Formula; Symmetry; Theory; Remark; Result
NaLiS; P42/mmc; GGA-PBEsol; without LO-TO splitting; highest optical phonon frequency at Γ 363 cm^-1
cubic VFe3Se4; P-43m; GGA-PBEsol; -; "near-Fermi-level density of states (DOS, window half-width ≈ 0.2 eV) 0.971 states/eV per atom; spin polarisation near the Fermi level -68.20 %; isotropic shear modulus μ (Hill approximation) 9.64 GPa; E_VRH 26.21 GPa; elastic stiffness constant C11 59.99 GPa; elastic stiffness constant C12 16.58 GPa"
hexagonal Co2Ge; P63/mmc; r²SCAN; without LO-TO splitting; highest optical phonon frequency at Γ 322 cm^-1
orthorhombic CaPd2AsP3; Imm2; HSE; -; mean atomic volume 19.8 Å³ per atom